Simulation summary

| Crystal | Symmetry | Method | ΔEg (direct minus fundamental, G0W0 from r²SCAN) [eV] |
|---|---|---|---|
| PtSiS | Pbca | G₀W₀@r2SCAN | 0.16 |